Calculated properties

Calculations on TaSi7C8 [R3m, no. 160] (+2.4% axial strain in the [0001] direction) with PBE (remark: doubtful: the average over energy may be far from the value at the Fermi level itself, and can even change the other way) yield an electronic DOS in a window of about ±0.4 eV centered on the Fermi energy of 0.152 states/eV per atom.
Calculations on W3TiS5Se3 [P3m1] with rev-vdW-DF2 yield an electronic DOS in a window of about ±0.4 eV centered on the Fermi energy of 0.198 states/eV per atom.
With RPBE, we obtain for Nb4C3Hf [P63/mmc, no. 194] an electronic DOS in a window of about ±0.4 eV centered on the Fermi energy of 0.555 states/eV per atom.
Calculations on InB6As7 [Fmm2, no. 42] with r2SCAN+D3(BJ) yield an electronic DOS in a window of about ±0.4 eV centered on the Fermi energy of 0.074 states/eV per atom.
Calculations on Hf5ZrN6 [P-62m] (+1.5% uniaxial strain along [0001]) with PBEsol yield an electronic DOS in a window of about ±0.4 eV centered on the Fermi energy of 0.281 states/eV per atom.
With PBE, we obtain for TiMoN2 [P3m1] (+2.4% biaxial strain in the (0001) plane) an electronic DOS in a window of about ±0.4 eV centered on the Fermi energy of 0.478 states/eV per atom, a strain energy per atom of 17.69 meV/atom and an average of the two in-plane principal stresses (tension taken as positive) of 11.70 GPa.
With PW91, we obtain for CdCoO3 [P4/mmm] (started as P4/mbm) an electronic DOS in a window of about ±0.4 eV centered on the Fermi energy of 0.533 states/eV per atom, a spin polarization near the Fermi level of -65.98 % and a maximum local spin moment of 1.700 μ_B.
Calculations on Nb2MoRu9 [P4/mmm, no. 123] (under 4 GPa pressure) with TPSS yield an electronic DOS in a window of about ±0.4 eV centered on the Fermi energy of 1.011 states/eV per atom.